Within r²SCAN+rVV10, Bi3Te2Se (P-3m1) is found to have a nearest neighbours (Bi–Se) of 2.91 Å, a nearest neighbours (Bi–Bi) of 3.03 Å and a nearest neighbours (Bi–Te) of 3.05 Å.
Within r²SCAN, Ag2Au9Ga4 (P-3m1) is found to have a nearest neighbours (Au–Ga) of 2.59 Å, a nearest neighbours (Au–Au) of 2.82 Å and a nearest neighbours (Ag–Au) of 2.88 Å.